According to DFT-r2SCAN, monoclinic ZrBaGe2O7 [C2] (remark: signs depend on the cell's orientation) has a piezoelectric strain coefficient (d14) of -2.6 pC/N, a piezoelectric strain coefficient (d16) of 12.7 pC/N, a piezoelectric strain coefficient (d21) of 0.3 pC/N, a piezoelectric strain coefficient (d22) of -2.8 pC/N, a piezoelectric strain coefficient (d23) of -0.8 pC/N and a piezoelectric strain coefficient (d25) of 1.6 pC/N. At the r2SCAN+SOC level, conduction electrons in monoclinic V2O11Se2 [C2/c] shows a Seebeck coefficient at 600 K (doping 1e+18 per cm³) of -728 μV/K, a Seebeck coefficient at 600 K (doping 1e+19 per cm³) of -529 μV/K, a Seebeck coefficient at 600 K (doping 1e+20 per cm³) of -332 μV/K and a Seebeck coefficient at 600 K (doping 1e+21 per cm³) of -142 μV/K. According to DFT-r2SCAN, hexagonal CaNb4O11 (calcium niobium oxide) [P6322] (remark: signs depend on the cell's orientation) has a Pockels coefficient (r41) of -2.15 pm/V. At the r2SCAN+rVV10 level, tetragonal Cs2YbCl4 (cesium ytterbium chloride) [I4/mmm] shows a volume of 35 Å³ per atom. At the DFT-r2SCAN level, orthorhombic Ni3B (nickel boride) [Pnma] shows a resistivity at 300 K of 17 μΩ cm. In experiments on it, the resistivity is 21 μΩ cm (298 K). According to r2SCAN+SOC, rhombohedral Li8Pb3 intermetallic [R-3m] (remark: The undoped crystal's own electrons and holes change the coefficient by 10 μV/K or more up to 10²⁰ per cm³ at 300 K, up to 10²¹ at 600 K and up to 10²¹ at 900 K, and the second set's often at heavier doping and lower temperature too. Those values hang on the overlap, and on giving electrons and holes the same relaxation time. r2SCAN can close a real gap. HSE06 gives these bands no gap) has a undoped Seebeck coefficient with scattering by density of states (300 K) of 1 μV/K, a undoped Seebeck coefficient with scattering by density of states (600 K) of -2 μV/K and a undoped Seebeck coefficient with scattering by density of states (900 K) of -5 μV/K. At the HSE06+SOC level, mobile holes (h⁺) in rhombohedral SrBiO3 (strontium bismuth oxide) [R3] (remark: The holes are so heavy that they may hop rather than move in bands, which the calculation assumes) shows a highest power factor over relaxation time (300 K) of 14 ×10¹⁰ W/(m K² s), a highest power factor over relaxation time (600 K) of 14 ×10¹⁰ W/(m K² s) and a highest power factor over relaxation time (900 K) of 13 ×10¹⁰ W/(m K² s). According to DFT-r2SCAN, Bi4Si3O12 [I-43d] has a static permittivity of 16. Measurements on it find a static permittivity of 13.7 (eulytite, single crystal, 298 K).